DFT results

ErLiGe (space group P-62m), electrons as charge carriers by HSE06 hybrid DFT → Seebeck coefficient at 600 K (doping 1e+18 per cm³) -34 μV/K, Seebeck coefficient at 600 K (doping 1e+19 per cm³) -36 μV/K, Seebeck coefficient at 600 K (doping 1e+20 per cm³) -53 μV/K, Seebeck coefficient at 600 K (doping 1e+21 per cm³) -27 μV/K
Sc2O2S (space group P63/mmc), mobile holes (h⁺) by HSE06 + spin-orbit coupling → Seebeck coefficient at 600 K (doping 1e+18 per cm³) 672 μV/K, Seebeck coefficient at 600 K (doping 1e+19 per cm³) 474 μV/K, Seebeck coefficient at 600 K (doping 1e+20 per cm³) 281 μV/K, Seebeck coefficient at 600 K (doping 1e+21 per cm³) 105 μV/K
MgAgF3 (space group R-3c), electrons as charge carriers by HSE06 + spin-orbit coupling → Seebeck coefficient at 600 K (doping 1e+18 per cm³) -492 μV/K, Seebeck coefficient at 600 K (doping 1e+19 per cm³) -296 μV/K, Seebeck coefficient at 600 K (doping 1e+20 per cm³) -123 μV/K
RbIn3Cr2O14H6 (space group R-3m), electrons as charge carriers by r2SCAN + spin-orbit coupling (remark: The electrons are so heavy that they may hop rather than move in bands, which the calculation assumes) → Seebeck coefficient at 600 K (doping 1e+18 per cm³) -818 μV/K, Seebeck coefficient at 600 K (doping 1e+19 per cm³) -619 μV/K, Seebeck coefficient at 600 K (doping 1e+20 per cm³) -421 μV/K, Seebeck coefficient at 600 K (doping 1e+21 per cm³) -221 μV/K
PtBa6S5 (space group C2/m), electrons as charge carriers by HSE06 + spin-orbit coupling → Seebeck coefficient at 600 K (doping 1e+18 per cm³) -739 μV/K, Seebeck coefficient at 600 K (doping 1e+19 per cm³) -541 μV/K, Seebeck coefficient at 600 K (doping 1e+20 per cm³) -342 μV/K, Seebeck coefficient at 600 K (doping 1e+21 per cm³) -139 μV/K
Ag2Se (space group P212121), electrons as charge carriers by HSE06 + spin-orbit coupling → Seebeck coefficient at 600 K (doping 1e+18 per cm³) -47 μV/K, Seebeck coefficient at 600 K (doping 1e+19 per cm³) -59 μV/K, Seebeck coefficient at 600 K (doping 1e+20 per cm³) -40 μV/K
Sc2Cu2Sr3O5S2 (space group I4/mmm), electrons as charge carriers by HSE06 + spin-orbit coupling → Seebeck coefficient at 600 K (doping 1e+18 per cm³) -462 μV/K, Seebeck coefficient at 600 K (doping 1e+19 per cm³) -269 μV/K, Seebeck coefficient at 600 K (doping 1e+20 per cm³) -105 μV/K
Sr2BiV3O11 (space group P-1), electrons by r2SCAN + spin-orbit coupling (remark: The electrons are so heavy that they may hop rather than move in bands, which the calculation assumes) → Seebeck coefficient at 600 K (doping 1e+18 per cm³) -766 μV/K, Seebeck coefficient at 600 K (doping 1e+19 per cm³) -567 μV/K, Seebeck coefficient at 600 K (doping 1e+20 per cm³) -368 μV/K, Seebeck coefficient at 600 K (doping 1e+21 per cm³) -165 μV/K
Mo2WTe6 (space group P3m1), mobile holes (h⁺) by HSE06 + spin-orbit coupling → Seebeck coefficient at 600 K (doping 1e+18 per cm³) 455 μV/K, Seebeck coefficient at 600 K (doping 1e+19 per cm³) 258 μV/K, Seebeck coefficient at 600 K (doping 1e+20 per cm³) 86 μV/K, Seebeck coefficient at 600 K (doping 1e+21 per cm³) 78 μV/K
BaGeO3 (space group P212121), electrons by r2SCAN + spin-orbit coupling → Seebeck coefficient at 600 K (doping 1e+18 per cm³) -475 μV/K, Seebeck coefficient at 600 K (doping 1e+19 per cm³) -280 μV/K, Seebeck coefficient at 600 K (doping 1e+20 per cm³) -112 μV/K
RuSbAs (space group Pmn21), electrons as charge carriers by r2SCAN + spin-orbit coupling (remark: The undoped crystal's own electrons and holes change the coefficient by 10 μV/K or more up to 10¹⁹ per cm³ at 600 K and up to 10²⁰ at 900 K, and the second set's often at heavier doping and lower temperature too. Those values, of which some even have their sign reversed, hang on the gap, and on giving electrons and holes the same relaxation time. r2SCAN usually makes a gap too narrow. HSE06 gives these bands a gap of 0.72 eV) → Seebeck coefficient at 600 K (doping 1e+18 per cm³) 4 μV/K, Seebeck coefficient at 600 K (doping 1e+19 per cm³) -296 μV/K, Seebeck coefficient at 600 K (doping 1e+20 per cm³) -240 μV/K, Seebeck coefficient at 600 K (doping 1e+21 per cm³) -98 μV/K
NbGaF6 (space group R-3), electrons as charge carriers by HSE06 + spin-orbit coupling (remark: The electrons are so heavy that they may hop rather than move in bands, which the calculation assumes) → Seebeck coefficient at 600 K (doping 1e+18 per cm³) -838 μV/K, Seebeck coefficient at 600 K (doping 1e+19 per cm³) -640 μV/K, Seebeck coefficient at 600 K (doping 1e+20 per cm³) -441 μV/K, Seebeck coefficient at 600 K (doping 1e+21 per cm³) -243 μV/K
ordered LiTa0.5Nb0.5O3 (space group R3), electrons as charge carriers by HSE06 + spin-orbit coupling → Seebeck coefficient at 600 K (doping 1e+18 per cm³) -801 μV/K, Seebeck coefficient at 600 K (doping 1e+19 per cm³) -603 μV/K, Seebeck coefficient at 600 K (doping 1e+20 per cm³) -405 μV/K, Seebeck coefficient at 600 K (doping 1e+21 per cm³) -213 μV/K
tetragonal Ruddlesden-Popper Hf2Sr3O7, electrons as charge carriers by r2SCAN + spin-orbit coupling → Seebeck coefficient at 600 K (doping 1e+18 per cm³) -546 μV/K, Seebeck coefficient at 600 K (doping 1e+19 per cm³) -348 μV/K, Seebeck coefficient at 600 K (doping 1e+20 per cm³) -157 μV/K, Seebeck coefficient at 600 K (doping 1e+21 per cm³) -51 μV/K
Sn2B2O5 (space group P1), mobile holes (h⁺) by HSE06 + spin-orbit coupling → Seebeck coefficient at 600 K (doping 1e+18 per cm³) 746 μV/K, Seebeck coefficient at 600 K (doping 1e+19 per cm³) 548 μV/K, Seebeck coefficient at 600 K (doping 1e+20 per cm³) 348 μV/K, Seebeck coefficient at 600 K (doping 1e+21 per cm³) 140 μV/K
V2Ba3Se8 (space group R-3m), mobile holes (h⁺) by r2SCAN + spin-orbit coupling (remark: The undoped crystal's own electrons and holes change the coefficient by 10 μV/K or more up to 10¹⁸ per cm³ at 900 K, and the second set's often at heavier doping and lower temperature too. Those values hang on the gap, and on giving electrons and holes the same relaxation time. r2SCAN usually makes a gap too narrow. HSE06 gives these bands a gap of 1.50 eV) → Seebeck coefficient at 600 K (doping 1e+18 per cm³) 567 μV/K, Seebeck coefficient at 600 K (doping 1e+19 per cm³) 370 μV/K, Seebeck coefficient at 600 K (doping 1e+20 per cm³) 184 μV/K, Seebeck coefficient at 600 K (doping 1e+21 per cm³) 92 μV/K
GaSi3C3N (space group Pm), mobile holes (h⁺) by HSE06 + spin-orbit coupling → Seebeck coefficient at 600 K (doping 1e+18 per cm³) 610 μV/K, Seebeck coefficient at 600 K (doping 1e+19 per cm³) 413 μV/K, Seebeck coefficient at 600 K (doping 1e+20 per cm³) 231 μV/K, Seebeck coefficient at 600 K (doping 1e+21 per cm³) 105 μV/K
In7GaO12 (space group C2/c), holes by HSE06 + spin-orbit coupling (remark: The holes are so heavy that they may hop rather than move in bands, which the calculation assumes) → Seebeck coefficient at 600 K (doping 1e+18 per cm³) 843 μV/K, Seebeck coefficient at 600 K (doping 1e+19 per cm³) 645 μV/K, Seebeck coefficient at 600 K (doping 1e+20 per cm³) 447 μV/K, Seebeck coefficient at 600 K (doping 1e+21 per cm³) 250 μV/K
SrB6 (space group Pm-3m), electrons by HSE06 + spin-orbit coupling → Seebeck coefficient at 600 K (doping 1e+18 per cm³) -242 μV/K, Seebeck coefficient at 600 K (doping 1e+19 per cm³) -306 μV/K, Seebeck coefficient at 600 K (doping 1e+20 per cm³) -135 μV/K
Sn2In2CuAgS8 (space group Imm2), electrons as charge carriers by HSE06 + spin-orbit coupling → Seebeck coefficient at 600 K (doping 1e+18 per cm³) -413 μV/K, Seebeck coefficient at 600 K (doping 1e+19 per cm³) -232 μV/K, Seebeck coefficient at 600 K (doping 1e+20 per cm³) -123 μV/K
ordered Mg0.5Cd0.5O (space group Cm), mobile holes (h⁺) by r2SCAN + spin-orbit coupling → Seebeck coefficient at 600 K (doping 1e+18 per cm³) 748 μV/K, Seebeck coefficient at 600 K (doping 1e+19 per cm³) 550 μV/K, Seebeck coefficient at 600 K (doping 1e+20 per cm³) 351 μV/K, Seebeck coefficient at 600 K (doping 1e+21 per cm³) 154 μV/K
BiSr3As (space group Pmmn), electrons as charge carriers by r2SCAN + spin-orbit coupling (remark: The undoped crystal's own electrons and holes change the coefficient by 10 μV/K or more up to 10¹⁸ per cm³ at 900 K, and the second set's often at heavier doping and lower temperature too. Those values hang on the gap, and on giving electrons and holes the same relaxation time. r2SCAN usually makes a gap too narrow. HSE06 gives these bands a gap of 0.89 eV) → Seebeck coefficient at 600 K (doping 1e+18 per cm³) -599 μV/K, Seebeck coefficient at 600 K (doping 1e+19 per cm³) -406 μV/K, Seebeck coefficient at 600 K (doping 1e+20 per cm³) -241 μV/K, Seebeck coefficient at 600 K (doping 1e+21 per cm³) -124 μV/K
SnS (space group P-1), electrons as charge carriers by HSE06 + spin-orbit coupling → Seebeck coefficient at 600 K (doping 1e+18 per cm³) -454 μV/K, Seebeck coefficient at 600 K (doping 1e+19 per cm³) -260 μV/K, Seebeck coefficient at 600 K (doping 1e+20 per cm³) -106 μV/K
ordered In2.5Ga0.5F4 (space group I-4), electrons as charge carriers by HSE06 + spin-orbit coupling → Seebeck coefficient at 600 K (doping 1e+18 per cm³) -632 μV/K, Seebeck coefficient at 600 K (doping 1e+19 per cm³) -434 μV/K, Seebeck coefficient at 600 K (doping 1e+20 per cm³) -241 μV/K, Seebeck coefficient at 600 K (doping 1e+21 per cm³) -78 μV/K
kyawthuite (BiSbO4), electrons as charge carriers by r2SCAN + spin-orbit coupling → Seebeck coefficient at 600 K (doping 1e+18 per cm³) -603 μV/K, Seebeck coefficient at 600 K (doping 1e+19 per cm³) -405 μV/K, Seebeck coefficient at 600 K (doping 1e+20 per cm³) -212 μV/K, Seebeck coefficient at 600 K (doping 1e+21 per cm³) -61 μV/K
Ba3Zn5In2O11 (space group F-43m), electrons by r2SCAN + spin-orbit coupling → Seebeck coefficient at 600 K (doping 1e+18 per cm³) -422 μV/K, Seebeck coefficient at 600 K (doping 1e+19 per cm³) -230 μV/K, Seebeck coefficient at 600 K (doping 1e+20 per cm³) -80 μV/K
Ir3TmB2 (space group P6/mmm), electrons as charge carriers by HSE06 hybrid DFT → Seebeck coefficient at 600 K (doping 1e+18 per cm³) -12 μV/K, Seebeck coefficient at 600 K (doping 1e+19 per cm³) -12 μV/K, Seebeck coefficient at 600 K (doping 1e+20 per cm³) -12 μV/K, Seebeck coefficient at 600 K (doping 1e+21 per cm³) -12 μV/K
RhAsSe (space group P213), electrons as charge carriers by HSE06 + spin-orbit coupling → Seebeck coefficient at 600 K (doping 1e+18 per cm³) -744 μV/K, Seebeck coefficient at 600 K (doping 1e+19 per cm³) -546 μV/K, Seebeck coefficient at 600 K (doping 1e+20 per cm³) -352 μV/K, Seebeck coefficient at 600 K (doping 1e+21 per cm³) -177 μV/K
SnScAgS4 (space group Imma), mobile holes (h⁺) by r2SCAN + spin-orbit coupling (remark: The undoped crystal's own electrons and holes change the coefficient by 10 μV/K or more up to 10¹⁹ per cm³ at 600 K and up to 10²⁰ at 900 K, and the second set's often at heavier doping and lower temperature too. Those values, of which some even have their sign reversed, hang on the gap, and on giving electrons and holes the same relaxation time. r2SCAN usually makes a gap too narrow. HSE06 gives these bands a gap of 0.92 eV) → Seebeck coefficient at 600 K (doping 1e+18 per cm³) -8 μV/K, Seebeck coefficient at 600 K (doping 1e+19 per cm³) 428 μV/K, Seebeck coefficient at 600 K (doping 1e+20 per cm³) 284 μV/K, Seebeck coefficient at 600 K (doping 1e+21 per cm³) 125 μV/K
Y4Ba3O9 (space group R32), electrons as charge carriers by r2SCAN + spin-orbit coupling → Seebeck coefficient at 600 K (doping 1e+18 per cm³) -704 μV/K, Seebeck coefficient at 600 K (doping 1e+19 per cm³) -506 μV/K, Seebeck coefficient at 600 K (doping 1e+20 per cm³) -314 μV/K, Seebeck coefficient at 600 K (doping 1e+21 per cm³) -142 μV/K
AgInSeS (space group I212121), holes by r2SCAN + spin-orbit coupling (remark: The undoped crystal's own electrons and holes change the coefficient by 10 μV/K or more up to 10¹⁸ per cm³ at 600 K and up to 10¹⁹ at 900 K, and the second set's often at heavier doping and lower temperature too. Those values, of which some even have their sign reversed, hang on the gap, and on giving electrons and holes the same relaxation time. r2SCAN usually makes a gap too narrow. HSE06 gives these bands a gap of 1.23 eV) → Seebeck coefficient at 600 K (doping 1e+18 per cm³) 621 μV/K, Seebeck coefficient at 600 K (doping 1e+19 per cm³) 436 μV/K, Seebeck coefficient at 600 K (doping 1e+20 per cm³) 255 μV/K, Seebeck coefficient at 600 K (doping 1e+21 per cm³) 122 μV/K
ScSe2 (space group C2/m), holes by r2SCAN + spin-orbit coupling (remark: The undoped crystal's own electrons and holes change the coefficient by 10 μV/K or more up to 10¹⁸ per cm³ at 900 K, and the second set's often at heavier doping and lower temperature too. Those values hang on the gap, and on giving electrons and holes the same relaxation time. r2SCAN usually makes a gap too narrow. HSE06 gives these bands a gap of 1.90 eV) → Seebeck coefficient at 600 K (doping 1e+18 per cm³) 708 μV/K, Seebeck coefficient at 600 K (doping 1e+19 per cm³) 510 μV/K, Seebeck coefficient at 600 K (doping 1e+20 per cm³) 315 μV/K, Seebeck coefficient at 600 K (doping 1e+21 per cm³) 140 μV/K